DFT results

compound & system & method & remark & shortest bond from adsorbate C to surface Ta [Å] & shortest bond from adsorbate O to surface Ta [Å] & largest change in C-O bond length on adsorption [Å] & largest change in C-C bond length on adsorption [Å] & largest change in O-H bond length on adsorption [Å] \\
\hline
hexafluoroacetylacetone (enol) adsorbed on bare cubic TaN(100), distorted & coverage 0.65 per nm², intact & r²SCAN+rVV10 & the thin slab distorts; the surface is metastable, as it has a lower form & 2.34 & 2.10 & 0.185 & 0.118 & -0.034 \\